Computed values

| Compound | Space group | Case | Functional | Result |
|---|---|---|---|---|
| Ge2SiN4 | Pm | O substituting for N (site 3 of 8), 1 in 16 | SCAN | calculated largest gap near E$_F$ 2.515 eV; calculated occupied-unoccupied gap 0.000 eV |
| Cd$_4$H$_5$F$_3$ | P-43m, no. 215 | - | DFT (r2SCAN) | m$_e$* 0.34 m_e |
| LaYNb2O8 | C2 | - | DFT (LDA) | calculated largest gap near E$_F$ 3.505 eV; calculated occupied-unoccupied gap 3.505 eV |
| cobalt iron nitride CoFe$_7$N$_2$ | P4/mmm, no. 123 | - | DFT-PBE | a-axis length 3.773 angstrom; c lattice constant 7.558 angstrom; ρ$_{calc}$ 7.373 g/cm3; mean nearest-neighbor separation 2.041 angstrom; average distance from Co to its 12 nearest neighbors 2.650 angstrom |